Simulation summary

DFT-r2SCAN run on MoN₂Sr (P4/nmm, no. 129) finished: E_f = -0.71 eV atom⁻¹
DFT-r2SCAN run on Ag₂FeO₄ (Pnma, no. 62) finished: D_calc = 6.03 g/cm3, signed distance to the hull of all other phases (positive above) = 92 meV per atom, cohesion energy = 3.73 eV atom⁻¹